Computed values

- In2PSb [P-3m1], neutral Sb vacancy (site 1 of 2), 36-atom cell: r²SCAN average outward displacement of the defect's nearest neighbors -0.008 Å, greatest distance moved by any host atom 0.136 Å